DFT results

Mg2Zr4O (space group C2/m) | r²SCAN | r2SCAN pairing gap variation over the Fermi surface, with spin-orbit correction if any: 93 % | defect-free London length λL calculated with r2SCAN, including the spin-orbit correction if any: 89 nm | r2SCAN superconducting coherence length in the clean limit, including any spin-orbit correction: 129 nm | electron–phonon coupling constant times mean square phonon energy (r2SCAN, including any spin–orbit correction): 201 meV² | logarithmic average phonon frequency ω_log in r2SCAN, including any spin-orbit correction: 15.0 meV | Jd (clean limit): 9.9 MA/cm²